{"formula": "β-As2Te3", "sg": "R-3m", "case": "Be substituting for Te (6-fold site), 1 in 21", "xc": "r2SCAN+D3(BJ)", "substitutional energy [eV]": 2.47}
{"formula": "β-Mn-type Mo₃Al₂C", "case": "nickel atom occupying an aluminum lattice site (NiAl), on 1 of 8 sublattice sites", "xc": "SevenNet-l3i5 (machine-learned potential)", "substitutional energy [eV]": -0.03}
{"formula": "As5 P1 Y6", "sg": "C2/m", "case": "barium atom occupying an yttrium lattice site (BaY) (site 1 of 2), on 1 of 18 sublattice sites", "xc": "BLYP", "remark": "doubtful: it includes the strain energy of another functional's geometry", "substitutional energy [eV]": 2.06}
{"formula": "Cd2HgZnTe4", "sg": "Amm2", "case": "B substituting for Zn, 1 in 4", "xc": "DFT (LDA)", "remark": "doubtful: it includes the strain energy of another functional's geometry", "substitutional energy [eV]": 2.76}
{"formula": "Au (gold)", "case": "scandium on a lattice site (ScAu), on 1 of 27 sublattice sites", "xc": "DFT (r2SCAN)", "substitutional energy [eV]": -2.36}
{"formula": "Hf2 S1 Se5 Sn1", "sg": "Cm", "case": "bismuth atom occupying a selenium lattice site (BiSe) (site 3 of 3), on 1 of 30 sublattice sites", "xc": "rVV10", "remark": "doubtful", "substitutional energy [eV]": 0.76}
{"formula": "Cd5Hg3S8", "sg": "P3m1", "case": "Te substituting for S (site 3 of 8), 1 in 24", "xc": "hybrid DFT (HSE06)", "remark": "doubtful: it includes the strain energy of another functional's geometry", "substitutional energy [eV]": 0.26}
{"formula": "cinnabar-type mercury(II) selenide", "case": "chlorine atom occupying a selenium lattice site (ClSe), on 1 of 12 sublattice sites", "xc": "rev-vdW-DF2", "substitutional energy [eV]": -0.23}